Within r2SCAN + Boltzmann transport with a constant mean free path, CaRhSn2 (#63) (r2SCAN-relaxed structure, a < c < b) (remark: not checked against measurements) is found to have a [ρ(B) − ρ(0)]/ρ(0) (orbital, B ⊥ J, mean of three axes, Bλ = 100 T nm) of 2.1 %, a [ρ(B) − ρ(0)]/ρ(0) (orbital, B ⊥ J, mean of three axes, Bλ = 1000 T nm) of 40 %, an orbital Δρ/ρ (B ∥ I, three-axis average, Bℓ = 100 T nm) of 0.66 % and an orbital Δρ/ρ (B ∥ I, three-axis average, Bℓ = 1000 T nm) of 11 %.
Within r2SCAN+rVV10, the reaction SiH3* → SiH* + H2(g) (elimination from an adsorbed fragment; the group's H leaves with one of its own H atoms) at two bonded surface atoms (Ge-SiH3 and Ge-H) on otherwise H-covered Ge(110) (1.36 nm² cell) is found to have a change in the reaction energy on including ZPE, with the products fully separated of -0.17 eV.
An N atom (in C4H14N3Zr; bonded to 2 H and Zr; accepting an H bond from O) of the adsorbed product of the step O-Zr(NMe2)3* + NH3 → O-Zr(NH2)(NMe2)2* + HNMe2 (earlier: Zr(NMe2)4 binds at O-H and loses NMe2 as HNMe2) on α-cristobalite SiO2(101) with 4.9 single silanols per nm² (coverage 0.61 per nm²) was studied in r2SCAN on r2SCAN+rVV10 geometries (remark: the product may have lower forms), where its N Bader charge (ground state) equals -1.41 e, its N Bader charge (core-hole state, incl. hole charge) equals -1.29 e and its gain in QTAIM electron population of the adsorbate due to the core hole (exaggerates the charge transfer) equals 0.15.
one Ru atom on free-standing monolayer 1H-MoS2 with one S vacancy in the upper face was studied in HSE06+rVV10 on r2SCAN+rVV10 geometries (remark: the same calculation in r2SCAN+rVV10 missed its lab check), where its maximum binding energy over all sites, relative to the free atom (positive = bound) equals 4.69 eV, its transition-state energy relative to the isolated atom, for passage through the sheet equals -0.40 eV, its lowest-energy-site energy with respect to an adatom on the pristine monolayer equals -2.20 eV and its energy change from an adatom on the pristine sheet to the transition state for crossing the sheet equals 2.09 eV.